Calculated properties

formula & space group & case & functional & surface energy γ [J m⁻²] \\
\hline
tetragonal Cu$_6$ScSi$_2$ & P4/mmm & (102) surface plane & r2SCAN & 1.52 \\
cubic Zr$_2$Ba$_2$Si$_3$O$_{12}$ & P2$_1$3 & (110) surface plane & r2SCAN & 1.11 \\
anti-Th3P4-type Bi$_3$La$_4$ & - & (111) surface plane & r2SCAN+rVV10 & 1.00 \\
monoclinic AlCuSeS & Cc & (11$\bar{1}$) surface plane & r2SCAN & 0.52 \\